{"formula": "short-circuited metal-insulator-metal stack (metal: Mo(110), insulator: wurtzite Al0.67Sc0.33N(0001))", "case": "8 cation planes thick, ordered alloy with zigzag chains of the rarer cation, bcc Mo strained to fit the film, abrupt single-domain model, with 1/3 H added for each outermost cation at its top interface, polarized toward the top interface", "xc": "r²SCAN+rVV10", "remark": "the same calculation in HSE06 missed its lab check", "electron Schottky barrier height with polarization pointing away from the interface [eV]": 1.09, "φBn at the interface where P points from the film into the electrode [eV]": 1.39, "hole barrier Φh at the interface with negative bound polarization charge [eV]": 2.27, "hole Schottky barrier height with polarization pointing toward the interface [eV]": 1.97}
{"formula": "aqueous conversion of [Ge(C3H2O4)(H2O)] (trigonal pyramidal, singlet, ligand bound by 2 carboxyl O) to [Ge(C3H2O4)(H2O)2] (seesaw, singlet, ligand bound by 2 carboxyl O)", "case": "balanced by liquid water; ligand, in any protonation state: malonate", "xc": "ωB97M-V/SMD//B3LYP-D4 with 12 explicit outer waters and a learned potential's vibrations", "remark": "not checked against measurements; unsure by about 10 kJ/mol", "standard Gibbs energy change at 25 °C [kJ/mol]": 18.0}
{"formula": "(0001) LaF3 surface", "case": "top La atom (originally bonded to 9 F) carrying 3 OH (the surface has 3 F fewer), cell area 1.33 nm²", "xc": "r²SCAN+rVV10", "Bader charge on La [e]": 2.36, "overall QTAIM (Bader) charge of the ligands [e]": -2.23, "outward shift of the La atom [Å]": 0.02, "shortest lanthanum–surface bond length [Å]": 2.45, "number of surface bonds retained by the La atom": 6}
{"formula": "HfSiO4", "sg": "I41/amd", "case": "Sc on Hf's site, charge 0, spin 1/2, about C1 symmetry, nucleus: O with 1 Si at 1.67 Å, 1 Hf at 2.16 Å and 1 Sc at 2.71 Å, with the most spin", "xc": "r²SCAN on HSE06 geometries", "remark": "a lower, rearranged state exists", "nuclear quadrupole coupling constant of ¹⁷O [MHz]": -8.67, "spin-up minus spin-down electron count in the atom's Voronoi cell [electrons]": 0.537}
{"formula": "aluminium nitride", "case": "yttrium-on-aluminum substitution next to a nitrogen self-interstitial, charge state 0, Cs symmetry", "xc": "HSE06 at r²SCAN's lattice", "N-N bond distance at the defect site [Å]": 1.338}
{"formula": "amorphous phase of In-Ga-Zn-O with 4:1:1 cation stoichiometry", "case": "In atom (with a share of the trapped electrons; neighbours O at 2.10, 2.19, 2.21, 2.34 and 2.50 Å; nearest metal In at 2.74 Å; 2.72 Å from the defect) at interstitial H (charge -1; as a hydroxyl; nearest metals In at 2.6 Å, In at 2.7 Å, In at 2.7 Å, In at 3.0 Å and In at 3.1 Å)", "xc": "HSE06 ΔSCF on r²SCAN geometries", "remark": "not checked against measurements; a learned potential made the glass; it may ionize in a larger cell; metals trap two of the electrons, and in HSE06 such forms are almost never as stable as charge +1; without the cell's charged background, about 0.2 eV higher per unit of positive charge", "In 3d BE shift vs. mean In BE of the defect-free film [eV]": -0.45}
{"formula": "reaction Mo((CH3)3CN)2(N(CH3)2)2* → Mo((CH3)3CN)2(N(CH3)2)* + N(CH3)2* on Si-terminated tetragonal MoSi2(112) precovered with 1.8 (CH3)3CN per nm²", "case": "A = 1.65 nm²", "xc": "RPBE//rev-vdW-DF2", "remark": "the barrier may be far too high, as the path may not begin at the reactant's lowest pose; the surface itself rearranges; the layer rearranges into a higher form than its reference, and a lower one may exist; the clean surface was searched harder than the layer", "transition-state destabilisation relative to the clean surface, both energies referenced to the gas (positive = less stable) [eV]": 3.49}
{"formula": "monoclinic zirconium(IV) oxide", "sg": "P21/c, monoclinic", "case": "magnesium-on-zirconium substitution next to a nitrogen-on-oxygen substitution, charge +2, spin 1/2, on the O site with 3 Zr at a mean 2.09 Å, about C1 symmetry, nucleus: Zr with 6 O at 2.00 to 2.30 Å and 1 N at 2.63 Å, 2.63 Å from the atom with the most spin", "xc": "DD-PBE0 on HSE06 geometries", "remark": "the isotropic part lacks core polarization", "Zr-91 spin-dipolar hyperfine constant A_dip (A∥ = A_iso + 2A_dip) [MHz]": -2.97}
{"formula": "amorphous Ga-Zn-O with Ga:Zn = 5:1", "case": "O atom (bonded to 2 Ga and 1 Zn; 3.28 Å from the defect) at an O vacancy (charge 0; the missing O was bonded to 3 Ga; nearest metals Ga at 1.4 Å, Ga at 1.6 Å, Ga at 2.6 Å, Ga at 3.3 Å and Ga at 3.3 Å)", "xc": "LAK on r²SCAN geometries", "remark": "such values missed their lab check; a learned potential made the glass; includes a lasting rearrangement of the glass", "C_Q(¹⁷O) [MHz]": 4.90}
{"formula": "bixbyite diindium trioxide", "case": "palladium-on-indium substitution, charge 0, spin 1/2, on the In site with 6 O at a mean 2.18 Å, about Ci symmetry, nucleus: In with 6 O at 2.12 to 2.23 Å, 3.81 Å from the atom with the most spin, mean of 2 alike", "xc": "PBEsol on HSE06 geometries", "remark": "the isotropic part lacks core polarization", "isotropic part of the ¹¹⁵In hyperfine interaction [MHz]": 20.6, "axial hyperfine parameter b for indium-115 (with A∥ = a + 2b) [MHz]": 0.49}
{"formula": "tetragonal copper dialuminide", "sg": "I4/mcm, tetragonal", "case": "suspended (110)-oriented film, 4.8 nm in thickness,, 45-layer slab, Al-terminated on both sides, outermost Al–Al interlayer spacing 1.35 Å before relaxation, transport along [001] at 300 K, projected onto atomic spheres", "xc": "r²SCAN", "percentage of ballistic conductance due to states more than 75% localized within 5 Å of the surface [%]": 0.0}
{"formula": "intermediate in the aqueous cleavage of the Ge-Ge bond of GeH2(GeH3)-GeH3 (a cluster model of germanium) by OH⁻", "case": "1 further explicit water, etchant at 1 mol/L, direct path with no adduct; at this point: with the bond broken and a new group on the center", "xc": "B3LYP-D4/C-PCM", "distance between the central Ge and the leaving Ge [Å]": 4.177, "length of the new Ge-O bond [Å]": 1.836, "entering group–reaction centre–leaving group bond angle [degrees]": 52}
{"formula": "Si2N2O", "sg": "Cmc21", "case": "Cr on Si's site, charge -1, spin 3/2, about C1 symmetry, nucleus: Si with 1 O at 1.63 Å and 3 N at 1.68 to 1.73 Å, 3.08 Å from the atom with the most spin", "xc": "DD-PBE0 on HSE06 geometries", "remark": "the isotropic part lacks core polarization", "²⁹Si a_iso [MHz]": -5.71, "axial component b of the ²⁹Si hyperfine tensor (A∥ = a + 2b) [MHz]": -0.78}
{"formula": "H loss from SiH3N(CH3)2* to give SiH2N(CH3)2* and H* on the Si-terminated (111) facet of NiSi2 already carrying 15.6 Ni adatoms per nm²", "case": "A = 1.15 nm²", "xc": "RPBE//rev-vdW-DF2", "remark": "it binds differently on the clean surface", "transition-state destabilisation relative to the clean surface, both energies referenced to the gas (positive = less stable) [eV]": -1.02}
{"formula": "Si(110) surface with each topmost Si atom bonded to one H atom", "case": "etch step (*Si)Si(OH)3 + H2O2(g) → *Si(OH) + Si(OH)4(g) (H2O2 breaking the last Si-Si back bond; once the site has reacted with 2 H2O), in-plane cell area of 1.25 nm²", "xc": "transition-state theory on rev-vdW-DF2//r²SCAN+rVV10", "remark": "r2SCAN+rVV10 missed its lab check on barriers; a lower path may exist", "log₁₀[r(1 Torr, 25 °C)/s⁻¹] for reaction from the gas phase (r per free site)": -8.4, "log₁₀[r(1 Torr, 250 °C)/s⁻¹] for reaction from the gas phase (r per free site)": -4.4, "log₁₀[r(1 Torr, 600 °C)/s⁻¹] for reaction from the gas phase (r per free site)": -2.2, "log10 of the forward rate constant (s⁻¹) at 25 °C, starting from the adsorbed reactant": -5.4, "log10 of the forward rate constant (s⁻¹) at 250 °C, starting from the adsorbed reactant": 1.8, "log10 of the forward rate constant (s⁻¹) at 600 °C, starting from the adsorbed reactant": 5.7}
{"formula": "amorphous In-Zn-O with In:Zn = 2:1", "case": "Zn atom (bonded to 5 O; to 4 O without the defect; 2.50 Å from the defect) at interstitial H (charge -1; as a hydroxyl; nearest metals Zn at 2.5 Å, Zn at 2.7 Å, In at 2.7 Å, In at 3.0 Å and In at 3.0 Å)", "xc": "r²SCAN", "remark": "not checked against measurements; a learned potential made the glass; the structure isn't a minimum in HSE06; it may ionize in a larger cell; metals trap two of the electrons, and in HSE06 such forms are almost never as stable as charge +1; includes a lasting rearrangement of the glass; without the cell's charged background, about 0.2 eV higher per unit of positive charge; with the core hole its sign may differ", "initial-state Zn 1s core-level binding energy shift relative to the Zn average in the defect-free film [eV]": 0.16, "defect-induced initial-state shift in the Zn 1s binding energy of the same atom [eV]": 0.06}
{"formula": "rutile (titanium(IV) oxide)", "case": "fluorine-on-oxygen substitution next to a magnesium-on-titanium substitution, charge 0, spin 1/2, about C1 symmetry, nucleus: Ti with 5 O at 1.81 to 2.06 Å and 1 F at 2.09 Å, 2.06 Å from the atom with the most spin", "xc": "DD-PBE0 on HSE06 geometries", "remark": "this charge is never the stable one", "⁴⁷Ti Fermi contact term a_iso [MHz]": 3.33, "A_dip(⁴⁷Ti) (A∥ = A_iso + 2A_dip) [MHz]": -0.22, "⁴⁷Ti quadrupolar coupling constant [MHz]": 19.2, "spin-up minus spin-down electron count in the atom's Voronoi cell [electrons]": -0.023}
{"formula": "inward diffusion of F at the Si-terminated ZrSi2(021) surface", "case": "axes c < a < b, the most weakly bound atom of an adsorbed layer of 4.9 F atoms/nm² (3 per cell), with the others left on the surface, from its most stable site on the surface to that up to 2.58 Å deep", "xc": "BEEF-vdW + harmonic transition-state theory on rescaled rev-vdW-DF2 geometries and vibrations", "remark": "not checked against measurements; the saddle leads to a state with another adatom moved", "base-10 logarithm of the rate constant in s⁻¹ at 200 °C": -26.9, "base-10 logarithm of the rate constant in s⁻¹ at 300 °C": -20.1, "base-10 logarithm of the rate constant in s⁻¹ at 400 °C": -15.3}
{"formula": "Mo atom inserted into amorphous As2Se3", "case": "charge state +5, ground-state site in each structural model, averaged over models", "xc": "r²SCAN", "remark": "this method missed its lab check; a learned potential made the glass; the guest binds to a flaw of the glass in some cells", "shortest interatomic distance from Mo [Å]": 2.38}
{"formula": "amorphous In-Ga oxide (In:Ga = 3:1)", "case": "O atom (bonded to 3 In; 3.83 Å from the defect) at an O vacancy holding one H (charge +1; as H on metal; the missing O was bonded to 3 In and 1 Ga; nearest metals In at 2.0 Å, In at 2.1 Å, Ga at 2.1 Å, In at 2.7 Å and Ga at 3.7 Å)", "xc": "LAK on r²SCAN geometries", "remark": "such values missed their lab check; a learned potential made the glass", "C_Q(¹⁷O) [MHz]": 4.44}
{"formula": "CH3OH* → CH2OH* + H* on Ru(0001) already carrying 5.9 × 10¹⁴ CO/cm²", "case": "A = 1.02 nm²", "xc": "harmonic transition-state theory on rev-vdW-DF2", "remark": "this method missed its lab check on clean surfaces' barriers; any barrier to entering the layer is left out", "log10 of the probability of reaction per impinging gas molecule at 300 °C, provided the layer does not block it": -1.7}
{"formula": "monoclinic gallium sesquioxide", "case": "calcium-on-gallium substitution next to the oxygen vacancy, charge +3, spin 1, on the Ga site with 4 O at a mean 1.84 Å and the O site with 3 Ga at a mean 1.91 Å, about C1 symmetry, nucleus: Ga with 4 O at 1.82 to 1.86 Å, 3.38 Å from the atom with the most spin", "xc": "HSE", "spin-up minus spin-down electron count in the atom's Voronoi cell [electrons]": -0.002, "s-orbital spin population in the atom's PAW sphere [electrons]": -0.001, "PAW-sphere p spin population of the atom [electrons]": -0.001, "atomic d spin population ρd (PAW sphere) [electrons]": 0.001}
{"formula": "amorphous InGaZnO4 with an amorphous SiO2 overlayer", "case": "O atom (bonded to 1 O at 1.45 Å and 2 Ga at 2.00 to 2.15 Å; 3.5 Å from the defect's centre; 5.2 Å into the amorphous InGaZnO4 from the interface) at a Ga vacancy with added 2 H (charge +1; 2.1 Å into the amorphous InGaZnO4 from the interface) in a stack", "xc": "HSE06 ΔSCF", "remark": "atoms' shifts narrowly missed their lab check; one small model of the interface; includes a wider rearrangement of the stack; an unsure alignment; atoms move off their sites", "O 1s binding energy shift with respect to the same atom without the defect [eV]": 2.07}
{"formula": "bare InAs(110)", "case": "reaction AlMe3 → AlMe2* + Me* (dissociative adsorption), 1.57 nm² cell", "xc": "r²SCAN+rVV10", "net Bader charge of the reacting In atom at the saddle point [e]": 0.92, "net Bader charge of the reacting As atom at the saddle point [e]": -1.26, "net Bader charge of the reacting Al atom at the saddle point [e]": 2.29, "net Bader charge of the reacting C atom at the saddle point [e]": -0.45}